Computed values

Task: estimate the r2SCAN+rVV10 result for monoclinic Be2GeN4Si (space group Pc).
Answer: bulk modulus 224 GPa

Q: What does r2SCAN+rVV10 give for tetragonal zinc aluminum selenide (space group I-4)?
A: The highest vibration at Γ, without the longitudinal shift is 382 cm⁻¹, the strongest Raman line between 120 and 400 cm⁻¹ is 143 cm⁻¹, the scattering efficiency of the strongest Raman line between 120 and 400 cm⁻¹ is 1288.0 10⁻⁹ per cm and steradian, the share of the strongest Raman line between 120 and 400 cm⁻¹ in the spectrum's area is 68 % and the scattering efficiency of all the Raman lines between 120 and 400 cm⁻¹, longitudinal ones aside is 1591.9 10⁻⁹ per cm and steradian.

Task: estimate the r2SCAN+rVV10 result for tetragonal AgCuSnTe4Zn (space group I-4).
Answer: energy of formation -0.2 eV/atom

Q: What does DFT (r2SCAN) give for rhombohedral Ag3P2Rb3 (space group R-3m)?
A: The lattice thermal conductivity along a at 300 K by the Boltzmann equation in r2SCAN is 0.74 W/(m K), the lattice thermal conductivity along b at 300 K by the Boltzmann equation in r2SCAN is 0.74 W/(m K), the lattice thermal conductivity along c at 300 K by the Boltzmann equation in r2SCAN is 0.68 W/(m K), the free path beyond which half of the heat is carried at 300 K by the Boltzmann equation in r2SCAN is 8.1 nm, the mean lattice thermal conductivity with one isotope of each element at 300 K by the Boltzmann equation in r2SCAN is 0.72 W/(m K) and the share of the heat-carrying phonons' scattering that is by four-phonon collisions at 300 K by the Boltzmann equation in r2SCAN is 24.5 %.

Task: estimate the DFT (r2SCAN) result for Ga4AsP3 (space group P-43m).
Answer: lattice thermal conductivity in its best direction at 300 K by the Boltzmann equation in r2SCAN 50.47 W/(m K) and rise in the lattice thermal conductivity in r2SCAN at 300 K with one isotope of each element 4.1 %

Task: estimate the DFT (r2SCAN) result for monoclinic GeKSe4Sm (space group P2_1) (remark: 4f moments left out).
Answer: net moment 0.0 μB/atom

Q: What does DFT (r2SCAN) give for trigonal C2Cs2Pt (space group P-3m1)?
A: The Debye mean of the sound speeds is 1.37 km/s, the highest sound speed in any direction is 7.17 km/s, the lowest sound speed in any direction is 0.79 km/s, the acoustic impedance of a polycrystal is 17.9 MRayl and the least lattice thermal conductivity at 300 K by Cahill's model is 0.38 W/(m K).

Task: estimate the HSE06, with r2SCAN's spin-orbit correction result for In4Te3 (space group Pnnm).
Answer: theoretical band gap in the photodiode 0.44 eV

Task: estimate the r2SCAN0 result for monoclinic F7HfPr (space group P2_1).
Answer: density 5.01 g/cm³ and energy above competing phases 29 meV/atom

Q: What does DFT (r2SCAN) give for α-bismuth trioxide?
A: The electronic permittivity by r2SCAN is 6.10.

Task: estimate the r2SCAN+D4 result for rhombohedral Ac4ClIr2 (space group R-3m).
Answer: net moment 0.0 μB/atom

Q: What does DD-r2SCANH with spin-orbit coupling give for monoclinic BiHO6Se2 (space group Cc)?
A: The theoretical band gap is 5.7 eV.